* RbLa$_{2}$CuS$_{4}$ (space group Cmcm): DFT-r2SCAN magnetization M 0.00 μ_B/atom
* In2TeSe (space group R3m): DFT-r2SCAN magnetization M 0.00 μ_B/atom
* Cu$_{2}$CdSnTe$_{2}$Se$_{2}$ (space group Fmm2): HSEsol magnetization M 0.00 μ_B/atom
* BaTe$_{4}$O$_{9}$ (space group C2/c): DFT-r2SCAN magnetization M 0.00 μ_B/atom
* BaW$_{2}$O$_{4}$(PO$_{4}$)$_{2}$ (space group P2$_{1}$/c): DFT-r2SCAN magnetization M 0.00 μ_B/atom
* ZnIn3AsSe4 (space group P1): r²SCAN+rVV10 magnetization M 0.00 μ_B/atom
* V$_{3}$Re (space group Fm$\bar{3}$m): DFT-r2SCAN (remark: the magnetic order is undecided) magnetization M 0.04 μ_B/atom
* rutile ZnF$_{2}$: DFT-r2SCAN magnetization M 0.00 μ_B/atom
* BaCa$_{2}$Ge$_{4}$ (space group Immm): DFT-r2SCAN magnetization M 0.00 μ_B/atom
* NaLiHfO3 (space group C2/c): DFT-r2SCAN magnetization M 0.00 μ_B/atom
* Dy$_{3}$Mg$_{8}$ (space group R$\bar{3}$m): DFT-r2SCAN (remark: 4f moments left out) magnetization M 0.00 μ_B/atom
* CdZn$_{4}$Se$_{4}$S (space group Imm2): DFT-r2SCAN magnetization M 0.00 μ_B/atom